DFT results

a (0 0 1)-oriented spinel Cu2GeO4 surface [I41/amd] (terminated by a half-occupied layer of Cu, with 2 O beneath, from the bulk band edges) was studied in hybrid DFT (HSE06), where its E_vac − E_VBM equals 9.9 eV.

The (100) surface of MgW2O6 [Pmn21] (ending in MgO2 over 2 O, from the bulk band edges) was studied in r2SCAN+U, where its E_vac − E_VBM equals 4.5 eV.

Within hybrid DFT (HSE06), a (1 1 0)-oriented As4CdMgSi2 surface [I-4] (As-terminated, with MgSi beneath, from the bulk band edges) is found to have an E_vac − E_VBM of 5.4 eV.

a (01-12)-oriented B2GeMnO6 surface [R-3] (B-terminated, with O beneath, from the bulk band edges) was studied in r2SCAN+U, where its E_vac − E_VBM equals 7.1 eV.

a (1 1 -2)-oriented Gd5O12Ru2 surface [C2/m] (O-terminated, with RuO4 beneath, from the bulk band edges) was studied in DFT (r2SCAN), where its E_vac − E_VBM equals 5.5 eV.

Within hybrid DFT (HSE06), a (0 0 1)-oriented CuO3Ta surface [C2/m] (terminated by a half-occupied layer of Cu, with O beneath, from the bulk band edges) is found to have an E_vac − E_VBM of 6.2 eV.

The (111) surface of Cs2B12H12 [Fm-3] (ending in 3 H over Cs, from the bulk band edges) was studied in hybrid DFT (HSE06), where its E_vac − E_VBM equals 7.3 eV.

Within r2SCAN+rVV10, a (0 0 1)-oriented beta′-arsenic telluride surface (terminated by 8 Te, with As beneath, from the bulk band edges) is found to have an E_vac − E_VBM of 4.8 eV.

Within r2SCAN+rVV10, a (1 0 -1)-oriented Ba2InLaSe4 surface [P2/m] (terminated by a half-occupied layer of BaIn, with Se beneath, from the bulk band edges) is found to have an E_vac − E_VBM of 3.5 eV.

a (0 0 1)-oriented AgGaMg2S4 surface [I-42m] (terminated by a half-occupied layer of Mg, with 2 S beneath, from the bulk band edges) was studied in DFT (r2SCAN), where its E_vac − E_VBM equals 7.3 eV.

The (10-10) surface plane of NiCN2 (nickel carbodiimide) [P63/mmc] (CN2-terminated, with 2 Ni beneath, from the bulk band edges) was studied in DFT (r2SCAN), where its E_vac − E_VBM equals 5.9 eV.

Within hybrid DFT (HSE06), a (1 0 0)-oriented Ca2MoNbO6 surface [C2/m] (terminated by 2 O, with NbMo beneath, from the bulk band edges) is found to have an E_vac − E_VBM of 4.4 eV.